Simulation summary

## TiNiCuAl [P-6m2], on the lattice of ZrNiCuAl
LDA (VWN) results
density of states within about 0.2 eV of the Fermi level: 0.731 states/eV per atom

## CaF2 [Fm-3m], +1.12% shear strain between [001] and [110]
r2SCAN results
lowest optical phonon at the zone centre (negative if imaginary): 256.8 cm⁻¹
mean lattice thermal conductivity at 300 K: 10.74 W/(m K)
mean lattice thermal conductivity at 300 K with a single isotope of each element: 10.81 W/(m K)
measured: unstrained CaF2 (fluorite, Fm-3m): thermal conductivity = 9.5 W/(m K) (298 K, natural)

## orthorhombic ScHf3N4 [Cmmm]
r2SCAN results
density of states within about 0.2 eV of the Fermi level: 0.266 states/eV per atom

## wurtzite GaAs, +4.5% shear, axes [0001] and [11-20]
GFN1-xTB (tight binding) results
energy relative to the unstrained cell: 3.508 meV/atom
shear stress: 1.075 GPa

## monoclinic Cd2Si2PSb3 [C2]
MACE-MPA-0 (machine-learned potential) results
volume: 28.4 Å³/atom

## hexagonal Hf4SiC2As [P-6m2]
HSE06 results
volume: 15.6 Å³/atom

## tetragonal Ca4GaSn [P4/mmm]
PBEsol results
volume: 33.4 Å³/atom

## tetragonal AgInGeSe4 [I-4]
MACE-MPA-0 (machine-learned potential) results
remark: without LO-TO splitting
highest zone-center phonon: 233 cm-1